Computed values

Cd$_{3}$Zn$_{3}$S$_{5}$Se (space group P3m1) / GGA-PBEsol / elastic Debye temperature 258.8 K
NbTi$_{3}$Si$_{2}$Ge$_{2}$ (space group Pmmm) / GGA-PBEsol / elastic Debye temperature 378.0 K
CdHg$_{2}$Zn$_{2}$S$_{5}$ (space group R3m) / GGA-PBEsol / elastic Debye temperature 222.2 K
ZnZr2Ti (space group P4/mmm) / GGA-PBEsol (remark: doubtful: it relaxed to a cell whose proportions differ from the given one's by over 8%) / elastic Debye temperature 298.4 K
GaGeSb$_{2}$ (space group R-3m) / HSE / elastic Debye temperature 245.9 K
Sr2SeH2 (space group P-3m1) / GGA-PBEsol / elastic Debye temperature 305.7 K
Pb$_{5}$SSe$_{2}$Te$_{2}$ (space group R3m) / GGA-PBEsol / elastic Debye temperature 200.1 K
Ta$_{5}$NbSi$_{2}$ (space group P-4m2) / PET-MAD-S 1.6 (machine-learned potential) / elastic Debye temperature 305.9 K
Ta5Pb (space group Cmmm) / HSE / elastic Debye temperature 273.4 K
BaMgBiH (space group P3m1) / GGA-PBEsol / elastic Debye temperature 221.3 K
CsNaHgTe2 (space group I-4m2) / vdW-DF-C09 / elastic Debye temperature 146.2 K
La$_{2}$AsTe (space group P4/mmm) / r²SCAN / elastic Debye temperature 251.0 K
LiGaSTe (space group Cc) / r²SCAN / elastic Debye temperature 246.6 K
Li$_{4}$BaSb$_{2}$ (space group R-3m) / GGA-PBEsol / elastic Debye temperature 280.0 K
BaCaPtAl (space group R3m) / GGA-PBEsol / elastic Debye temperature 101.2 K
SrAg$_{2}$Se$_{2}$ (space group P-3m1) / HISS+SOC / elastic Debye temperature 218.4 K
MgTlBiCl6 (space group P312) / rVV10+SOC (remark: doubtful: it relaxed to a cell whose proportions differ from the given one's by over 8%) / elastic Debye temperature 139.1 K
LaCN$_{2}$F (space group Cmcm) / r²SCAN / elastic Debye temperature 411.3 K
VPtAl$_{2}$ (space group P4/mmm) / HSE / elastic Debye temperature 396.2 K
Li$_{5}$CuO$_{4}$ (space group C2/m) / PBEsol+U / elastic Debye temperature 616.6 K
AgLa$_{2}$Y (space group P4mm) / GGA-PBEsol / elastic Debye temperature 183.4 K
V$_{2}$In (space group I4/mmm) / HISS / elastic Debye temperature 481.1 K
Al$_{3}$W$_{2}$Mo (space group P2/m) / GGA-PBEsol / elastic Debye temperature 346.6 K
FePdPt$_{2}$ (space group P4/mmm) / HSE / elastic Debye temperature 331.2 K
AgMg$_{2}$BO$_{4}$ (space group I-42m) / GGA-PBEsol / elastic Debye temperature 523.2 K
LiGaTe2 (space group R-3m) / GGA-PBEsol / elastic Debye temperature 215.9 K
Ba4Se3Te (space group I4/mmm) / GGA-PBEsol / elastic Debye temperature 202.2 K
WNbZrSnS$_{8}$ (space group P-1) / GGA-PBEsol / elastic Debye temperature 284.7 K
ordered MgS0.25Se0.25Te0.5 (space group Amm2) / GGA-PBEsol / elastic Debye temperature 219.9 K
InY2Ag (space group P4/mmm) / HSE / elastic Debye temperature 259.0 K
Cs$_{2}$ZnCl$_{3}$F$_{2}$ (space group Amm2) / SevenNet-l3i5 (machine-learned potential) / elastic Debye temperature 142.3 K
RbHI$_{2}$ (space group I4/mcm) / GGA-PBEsol / elastic Debye temperature 115.2 K